Simulation summary

With HISS + transition-state theory with r²SCAN prefactors, we obtain for H interstitial in low-density amorphous InGaZnO4 (5.24 g/cm³) (168-atom cell, configuration 7) (remark: a learned potential made the glass; the activation energy is too high, to judge by measurements) a base-10 logarithm of the defect diffusivity in cm²/s at 100 °C in the +1 charge state of -20.6, a base-10 logarithm of the defect diffusivity in cm²/s at 200 °C in the +1 charge state of -16.3, a base-10 logarithm of the defect diffusivity in cm²/s at 300 °C in the +1 charge state of -13.5 and a base-10 logarithm of the defect diffusivity in cm²/s at 400 °C in the +1 charge state of -11.5.
With r²SCAN + transition-state theory, we obtain for oxygen vacancy (V_O) in amorphous gallium zinc oxide with Ga:Zn = 1:5 (150-atom cell, configuration 7) (remark: a learned potential made the glass; not checked against measurements; corrected for the glass's own relaxation) a base-10 logarithm of the defect diffusivity in cm²/s at 100 °C in the +2 charge state of -19.3, a base-10 logarithm of the defect diffusivity in cm²/s at 200 °C in the +2 charge state of -15.6, a base-10 logarithm of the defect diffusivity in cm²/s at 300 °C in the +2 charge state of -13.1 and a base-10 logarithm of the defect diffusivity in cm²/s at 400 °C in the +2 charge state of -11.3.
With HISS + transition-state theory with r²SCAN prefactors, we obtain for an O vacancy in amorphous In-Ga-Zn oxide (In:Ga:Zn = 1:3:2) (168-atom sample no. 2) (remark: a learned potential made the glass; not checked against measurements) a base-10 logarithm of the defect diffusivity in cm²/s at 100 °C, Fermi energy at the conduction band edge, with trapping at charge 0 of -37.3, a base-10 logarithm of the defect diffusivity in cm²/s at 200 °C, Fermi energy at the conduction band edge, with trapping at charge 0 of -29.5, a base-10 logarithm of the defect diffusivity in cm²/s at 300 °C, Fermi energy at the conduction band edge, with trapping at charge 0 of -24.4 and a base-10 logarithm of the defect diffusivity in cm²/s at 400 °C, Fermi energy at the conduction band edge, with trapping at charge 0 of -20.8.
With HISS + transition-state theory with r²SCAN prefactors, we obtain for V_O in a-In-Ga-Zn-O (In:Ga:Zn = 1:2:1) (mean of the samples) (remark: a learned potential made the glass; not checked against measurements) a base-10 logarithm of the defect diffusivity in cm²/s at 100 °C in the +2 charge state of -23.9, a base-10 logarithm of the defect diffusivity in cm²/s at 200 °C in the +2 charge state of -19.1, a base-10 logarithm of the defect diffusivity in cm²/s at 300 °C in the +2 charge state of -16.0 and a base-10 logarithm of the defect diffusivity in cm²/s at 400 °C in the +2 charge state of -13.8.
With HISS + transition-state theory with r²SCAN prefactors, we obtain for oxygen vacancy (V_O) in amorphous gallium zinc oxide with Ga:Zn = 2:1 (168-atom cell, configuration 7) (remark: a learned potential made the glass; not checked against measurements; the highest saddle's energy is only estimated; corrected for the glass's own relaxation) a base-10 logarithm of the defect diffusivity in cm²/s at 100 °C, Fermi energy at the conduction band edge, with trapping at charge 0 of -37.1, a base-10 logarithm of the defect diffusivity in cm²/s at 200 °C, Fermi energy at the conduction band edge, with trapping at charge 0 of -29.6, a base-10 logarithm of the defect diffusivity in cm²/s at 300 °C, Fermi energy at the conduction band edge, with trapping at charge 0 of -24.6 and a base-10 logarithm of the defect diffusivity in cm²/s at 400 °C, Fermi energy at the conduction band edge, with trapping at charge 0 of -21.2.
With DD-PBE0 + transition-state theory with r²SCAN prefactors, we obtain for V_O in a-In-Ga-Zn-O (In:Ga:Zn = 3:1:2) (168-atom cell, configuration 4) (remark: a learned potential made the glass; not checked against measurements; corrected for the glass's own relaxation) a base-10 logarithm of the defect diffusivity in cm²/s at 100 °C in the +2 charge state of -24.5, a base-10 logarithm of the defect diffusivity in cm²/s at 200 °C in the +2 charge state of -19.4, a base-10 logarithm of the defect diffusivity in cm²/s at 300 °C in the +2 charge state of -16.1 and a base-10 logarithm of the defect diffusivity in cm²/s at 400 °C in the +2 charge state of -13.8.
With HISS + transition-state theory with r²SCAN prefactors, we obtain for oxygen vacancy (V_O) in amorphous gallium zinc oxide with Ga:Zn = 5:1 (174-atom cell, configuration 7) (remark: a learned potential made the glass; not checked against measurements; the highest saddle's energy is only estimated) a base-10 logarithm of the defect diffusivity in cm²/s at 100 °C in the +2 charge state of -20.6, a base-10 logarithm of the defect diffusivity in cm²/s at 200 °C in the +2 charge state of -16.7, a base-10 logarithm of the defect diffusivity in cm²/s at 300 °C in the +2 charge state of -14.2 and a base-10 logarithm of the defect diffusivity in cm²/s at 400 °C in the +2 charge state of -12.5.
Calculations on amorphous Ga2O3 containing an H_i defect (180-atom cell, configuration 7) with HISS + transition-state theory with r²SCAN prefactors (remark: a learned potential made the glass; the activation energy is too high, to judge by measurements) yield a base-10 logarithm of the defect diffusivity in cm²/s at 100 °C, Fermi energy at the conduction band edge, with trapping at charge -1 of -32.6, a base-10 logarithm of the defect diffusivity in cm²/s at 200 °C, Fermi energy at the conduction band edge, with trapping at charge -1 of -25.9, a base-10 logarithm of the defect diffusivity in cm²/s at 300 °C, Fermi energy at the conduction band edge, with trapping at charge -1 of -21.5 and a base-10 logarithm of the defect diffusivity in cm²/s at 400 °C, Fermi energy at the conduction band edge, with trapping at charge -1 of -18.4.
With DD-PBE0 + transition-state theory with r²SCAN prefactors, we obtain for amorphous indium gallium zinc oxide (In:Ga:Zn = 3:1:1 in atomic ratio) with interstitial hydrogen (mean of the samples) (remark: a learned potential made the glass; the activation energy is too high, to judge by measurements) a base-10 logarithm of the defect diffusivity in cm²/s at 100 °C in the +1 charge state of -18.6, a base-10 logarithm of the defect diffusivity in cm²/s at 200 °C in the +1 charge state of -14.9, a base-10 logarithm of the defect diffusivity in cm²/s at 300 °C in the +1 charge state of -12.5 and a base-10 logarithm of the defect diffusivity in cm²/s at 400 °C in the +1 charge state of -10.9.